DFT results

* tetragonal Ti-Rh-Au-Zn compound TiRhAuZn (P4mm, #99): DFT-r2SCAN shear modulus 51.6 GPa, elastic modulus (E) 140 GPa, ν 0.35, D_calc 11.3 g/cm^3, bulk modulus 160 GPa, universal anisotropy index A^U 0.93
* La2RuPd3Ge4 (P-4m2): DFT-r2SCAN shear modulus 51.6 GPa, elastic modulus (E) 136 GPa, ν 0.32, D_calc 8.57 g/cm^3, bulk modulus 125 GPa, universal anisotropy index A^U 0.23